DFT results

With DFT-PBEsol, we obtain for the band of the twist of CH2 bonded to C and Si (mixed with the rock of CH3 bonded to C; one mode per cell) at the reacting site before the step O-H* + O-Si(nPr)Cl2* → (O)2Si(nPr)Cl* + HCl (earlier: Si(nPr)Cl3 binds at O-H and loses Cl as HCl) on a-SiO2 with 4.1 surface OH sites per nm² (1.5 nm² supercell) (remark: such values missed their lab check in r2SCAN+rVV10; one small patch, and a learned potential made the glass) a harmonic wavenumber of 971 1/cm.